DFT results

Compound; Space group; Functional; Remark; Result
cubic TaC; -; PBEsol + Boltzmann transport; "the same calculation in r2SCAN missed its lab check; the phonons aren't converged"; "phonon-limited electrical resistivity at 295 K 15.3 micro-ohm cm; phonon-limited electrical resistivity at 373 K 20.1 micro-ohm cm"
Lu2Au2In; P4/mbm; RPBE + Boltzmann transport; "the same calculation in r2SCAN missed its lab check; the phonons aren't converged; the lattice has imaginary phonons at 295 K in one or more functionals"; "electron-phonon resistivity at 295 K along [100] 54.5 micro-ohm cm; phonon-limited electrical resistivity along c at 295 K 23.4 micro-ohm cm; directionally averaged electron-phonon resistivity at 295 K 37.8 micro-ohm cm"
CaNiIn4; Cmcm; RPBE + Boltzmann transport; the same calculation in r2SCAN missed its lab check; "electron-phonon resistivity at 295 K along [100] 12.7 micro-ohm cm; electron-phonon resistivity at 295 K along [010] 22.5 micro-ohm cm; phonon-limited electrical resistivity along c at 295 K 18.2 micro-ohm cm; directionally averaged electron-phonon resistivity at 295 K 16.8 micro-ohm cm"
delafossite CoPtO2; -; r2SCAN + Boltzmann transport; this method missed its lab check; "electron-phonon resistivity at 295 K along [100] 2.35 micro-ohm cm; phonon-limited electrical resistivity along c at 295 K 5170 micro-ohm cm; directionally averaged electron-phonon resistivity at 295 K 3.52 micro-ohm cm"
LuCu2; Imma; RPBE + Boltzmann transport; the same calculation in r2SCAN missed its lab check; "electron-phonon resistivity at 295 K along [100] 11.6 micro-ohm cm; electron-phonon resistivity at 295 K along [010] 19.9 micro-ohm cm; phonon-limited electrical resistivity along c at 295 K 22.7 micro-ohm cm; directionally averaged electron-phonon resistivity at 295 K 16.6 micro-ohm cm"